a-InGaZnO4 cooled at a rate of 3 × 10¹² K/s, O atom (bonded to 1 In and 3 Zn; 2.80 Å from the defect) at an O vacancy holding one H (charge +1; as H on metal; the missing O was bonded to 1 In, 1 Ga and 1 Zn; nearest metals In at 1.7 Å, Ga at 2.1 Å, Zn at 2.2 Å, Zn at 2.8 Å and Ga at 3.0 Å); LAK on r2SCAN geometries (remark: such values missed their lab check; a learned potential made the glass); ¹⁷O C_Q -2.77 MHz
EtSH adsorbed on bare α-quartz SiO2(0001), closed by siloxane bridges, 0.70 intact molecules per nm²; RPA@PBEsol//r2SCAN+rVV10 (remark: not checked against measurements); Ead (negative values indicate attraction to the surface) -0.21 eV